- zinc blende Zn0.67Mg0.33O with Y on 12.5% of the cation sites and compensating vacancies on 6.25% of the cation sites, stress-free, one quasi-random Zn23Mg16Y6O48 cell: r²SCAN+rVV10 (remark: not checked against measurements) unit-cell parameter a 4.582 Å
- planar-constrained hexagonal h-AlN with 4.17% of the cations replaced by Sr and 4.17% by Hf, σ = 0, single SQS configuration, Al$_{44}$Sr$_{2}$Hf$_{2}$N$_{48}$: DFT-LDA (remark: not checked against measurements) unit-cell parameter a 3.332 Å, cell parameter c 4.198 Å
- planar-constrained hexagonal h-AlN with 8.33% of the cations replaced by Mg and 8.33% by Sn, σ = 0, single SQS configuration, Al$_{40}$Mg$_{4}$Sn$_{4}$N$_{48}$: r²SCAN+rVV10 (remark: not checked against measurements) unit-cell parameter a 3.339 Å, cell parameter c 4.244 Å
- zinc blende GaN with Fe on 8.33% of the cation sites, stress-free, one quasi-random Ga44Fe4N48 cell: DFT (PBEsol) (remark: not checked against measurements; an electronic state is unsure) unit-cell parameter a 4.500 Å
- sphalerite-structure Al$_{0.75}$Sc$_{0.25}$N:(Zn,Zr) with 2.08 at.% Zn and 2.08 at.% Zr relative to all cations, σ = 0, single SQS configuration, Al$_{34}$Sc$_{12}$ZrZnN$_{48}$: DFT-LDA (remark: not checked against measurements) unit-cell parameter a 4.474 Å
- polar Pca2₁ phase of HfO$_{2}$ with 9.38 cat.% Y and 9.38 cat.% V, σ = 0, single SQS configuration, Hf$_{26}$Y$_{3}$V$_{3}$O$_{64}$: DFT (PBEsol) (remark: not checked against measurements) unit-cell parameter a 5.292 Å, lattice parameter b 5.015 Å, cell parameter c 5.066 Å
- rock salt GaN with Dy on 4.17% of the cation sites, stress-free, one quasi-random Ga46Dy2N48 cell: DFT-LDA (remark: not checked against measurements) unit-cell parameter a 4.219 Å
- sphalerite-structure GaN:(Sr,Ge) with 12.5 at.% Sr and 12.5 at.% Ge relative to all cations, σ = 0, single SQS configuration, Ga$_{36}$Sr$_{6}$Ge$_{6}$N$_{48}$: DFT (PBEsol) (remark: not checked against measurements) unit-cell parameter a 4.613 Å
- planar-constrained hexagonal h-GaN with 8.33% of the cations replaced by Li and 8.33% by P, σ = 0, single SQS configuration, Ga$_{40}$Li$_{4}$P$_{4}$N$_{48}$: DFT (r2SCAN) (remark: not checked against measurements) unit-cell parameter a 3.290 Å, cell parameter c 4.634 Å
- sphalerite-structure AlN:(Mg,V) with 8.33 at.% Mg and 4.17 at.% V relative to all cations, σ = 0, single SQS configuration, Al$_{42}$Mg$_{4}$V$_{2}$N$_{48}$: DFT-LDA (remark: not checked against measurements) unit-cell parameter a 4.372 Å